Formula & Space group & Method & Superconducting critical temperature T_c (isotropic Migdal–Eliashberg, SOC included) [K] \\
\hline
WZnAl2 & I4/mmm & isotropic Eliashberg theory in PBEsol, with spin-orbit coupling & 0.0 \\